{"formula": "Ni interstitial in amorphous SiOCN with an H content of 11%", "case": "charge +2, mean over cells' lowest sites", "xc": "DFT (r2SCAN)", "remark": "the glass is a bond-switching model", "Bader charge of Ni [e]": 1.17, "net spin moment [μB]": 2}
{"formula": "ZrN(100) from a bare start, with 4.8 N per nm² substituted, each by 3 Cl", "case": "0.84 nm² cell", "xc": "r2SCAN+rVV10", "remark": "a rebuilt layer, which a real surface needn't reach", "number of broken back bonds in the cell": 2}
{"formula": "surface reaction CH₃CH₂I* → CH₂CH₂I* + H* over Ru(0001) in the presence of 2.5 adsorbed acac groups per nm²", "case": "1.59 nm² cell, acac: acetylacetonate", "xc": "harmonic transition-state theory on optB88-vdW//rev-vdW-DF2", "remark": "the same calculation in rev-vdW-DF2 missed its lab check on clean surfaces' barriers; an adsorbed state may be short-lived; the barrier may be too high, as the path starts above the reactants' lowest state", "log10 of the backward rate constant in s⁻¹ (300 °C, per site at unit coverages)": 3.2}
{"formula": "wurtzite AlN", "case": "Ni at the Al position, charge -1, spin 1, about Cs symmetry, nucleus: Ni with 4 N at 2.01 to 2.03 Å, part of the defect and with the most spin", "xc": "DD-PBE0 on HSE06 geometries", "remark": "not checked against measurements", "quadrupole coupling eQVzz/h of ⁶¹Ni [MHz]": -32.4}
{"formula": "bare Nb(110) substrate", "case": "ordered monolayer of the thiol C18H38S (R-SH → RS* + ½ H2, R = octadecyl), 4.34 molecules per nm², 1 per cell", "xc": "rev-vdW-DF2", "remark": "this kind of calculation missed its lab check; such tilts were far too large", "tilt of the tails from the surface normal [degrees]": 37}
{"formula": "tetragonal SrTiO₃", "sg": "I4/mcm", "case": "pair made of Sc at the Ti position and Sc at the Ti position, charge 0, atom: Sc with 6 O at 2.02 to 2.09 Å, part of the defect", "xc": "HSE06 ΔSCF on r2SCAN geometries", "remark": "such values missed their lab check, which had only other elements", "core-level Sc 2p binding-energy shift (relative to Sc on Ti's site at charge -1) [eV]": 0.00}
{"formula": "amorphous In-Ga-Zn oxide (In:Ga:Zn = 1:3:6)", "case": "11 O atoms (those within 4 Å of the defect) at an O vacancy (charge +2; the missing O was bonded to 2 Ga and 1 Zn; nearest metals Ga at 1.6 Å, Ga at 2.0 Å, Zn at 2.4 Å, Ga at 3.3 Å and Zn at 3.3 Å)", "xc": "DFT (r2SCAN)", "remark": "not checked against measurements; a learned potential made the glass; includes a lasting rearrangement of the glass; without the cell's charged background, about 0.2 eV higher per unit of positive charge", "mean initial-state O 1s binding-energy shift (relative to the same atoms without the defect) [eV]": 0.39}
{"formula": "amorphous multicomponent oxide with In, Ga and Zn cations in a mole ratio of 4:1:1", "case": "O atom (neighbours In at 2.00 Å (which has 5 O), In at 2.12 Å (5 O), In at 2.15 Å (6 O)), defect-free, quenched sample 6, 1 eV broadening, energy scale calibrated to ZnO's measured peak", "xc": "LAK with a full core hole on r2SCAN geometries", "remark": "such values missed their lab check; a learned potential made the glass", "onset of the O K-edge absorption (where the cross-section reaches 0.25 Mb) [eV]": 530.87, "centroid of the O K-edge absorption (over 528 to 548 eV) [eV]": 538.49, "peak energy of the O K-edge absorption (1st of 4 peaks) [eV]": 533.1, "peak energy of the O K-edge absorption (2nd of 4 peaks) [eV]": 535.7, "peak energy of the O K-edge absorption (3rd of 4 peaks) [eV]": 538.2, "peak energy of the O K-edge absorption (4th of 4 peaks) [eV]": 545.6}
{"formula": "reaction Co(acac)3* → Co(CH3C(O)CHC(CH2)O)(acac)2* + H* on Co/Si-terminated CoSi(100) precovered with 5.1 Cl per nm²", "case": "1.56 nm² cell, acac: acetylacetonate", "xc": "harmonic transition-state theory on optB88-vdW//rev-vdW-DF2", "remark": "the same calculation in rev-vdW-DF2 missed its lab check on clean surfaces' barriers; may be too fast, as any rise to the separated fragments isn't counted", "log10 of the forward rate constant in s⁻¹ (200 °C)": -8.7, "log10 of the forward rate constant in s⁻¹ (300 °C)": -5.8, "log10 of the forward rate constant in s⁻¹ (400 °C)": -3.7, "log10 of the reaction probability per collision from the gas (300 °C, if the layer doesn't block it)": -16.9}
{"formula": "substitutional P on the Ni site in amorphous Ni₅₀Zr₅₀", "case": "mean over sites", "xc": "RPBE on r2SCAN geometries", "remark": "not checked against measurements; a learned potential made the glass; only 2 sites gave a value", "substitution energy (against bulk P and bulk Ni) [eV]": -1.85}
{"formula": "substitutional W on the Al site at the Σ7(321)[1̄11] symmetric tilt grain boundary in CsCl-type RuAl", "case": "1.0 solute atoms per nm²", "xc": "r2SCAN + Landauer transport", "remark": "this method missed its lab check on pure metals' clean boundaries; the solute hardly binds there; the solute's site lies off the boundary plane; may not be converged", "specific resistance added to the clean boundary's [fΩ m²]": 0.25, "specific resistance [fΩ m²]": 1.37, "mean electron reflection probability [%]": 65.2, "Landauer conductance per area [×10¹⁵ S/m²]": 0.4752}
{"formula": "amorphous multicomponent oxide with In, Ga and Zn cations in a mole ratio of 2:1:3", "case": "Zn atom (bonded to 4 O; 3.72 Å from the defect) at an O vacancy holding two H (charge +2; as one H on metal and a hydroxyl; the missing O was bonded to 2 In and 2 Zn; nearest metals In at 2.1 Å, In at 2.2 Å, Zn at 2.6 Å, Zn at 3.1 Å and Zn at 3.2 Å)", "xc": "DFT (r2SCAN)", "remark": "such values missed their lab check; a learned potential made the glass", "quadrupole coupling C_Q of ⁶⁷Zn [MHz]": -15.4, "field-gradient asymmetry η": 0.69}
{"formula": "GaSb (110) surface, no adsorbates", "case": "etch step (*Sb)2(*SbCl)GaCl → the surface without it + GaCl(g) (GaCl leaving; once the site has reacted with 1 Cl2), 1.58 nm² cell", "xc": "RPBE//r2SCAN+rVV10", "remark": "not checked against measurements", "reaction energy (to the separated products) [eV]": 0.89, "desorption energy of the gaseous product [eV]": 0.43}
{"formula": "SnGeSeTe in SnS-type monolayer form, Ge and Te up, Sn and Se down", "case": "in a form with the polar displacement turned along the zigzag axis, on the polar form's lattice", "xc": "DFT-LDA", "remark": "not checked against measurements", "energy relative to the polar form [meV per 4-atom cell]": 1.38}
{"formula": "the first transition state in the aqueous cleavage of the In-O bond of In(OH)2(H2O)-OZn(OH)(H2O)2 (a cluster model of an oxide of In, Ga, Zn or Sn, such as IGZO or ITO) by HCl", "case": "3 further explicit waters, etchant at 1 mol/L, its parts already together, a path on which the metal first binds the new group; at this point: In-Cl forms", "xc": "B3LYP-D4/C-PCM", "magnitude of the imaginary frequency [cm-1]": 57, "In-Cl distance (forming bond) [Å]": 3.005, "angle between the forming bond and the bond to the leaving group [degrees]": 76}
{"formula": "substitutionally Nb-doped MgZnO₂ (Pmc21, 12.5% of Zn sites, 2.6×10²¹ cm⁻³)", "case": "ordered alloy, periodic array of neutral dopants, at the undoped r2SCAN lattice, site symmetry m, no spin-orbit coupling", "xc": "DFT (r2SCAN)", "remark": "not checked against measurements; the host is distorted throughout the cell; another form is close in energy, and other methods may prefer it", "calculated mean energy of the majority-spin Nb d level in the gap (above the valence band edge) [eV]": 3.30, "calculated bottom of the majority-spin Nb d level in the gap (above the valence band edge) [eV]": 3.27, "calculated top of the majority-spin Nb d level in the gap (above the valence band edge) [eV]": 3.33, "filling of the majority-spin Nb d level in the gap [%]": 100, "share on Nb of the majority-spin Nb d level in the gap [%]": 80}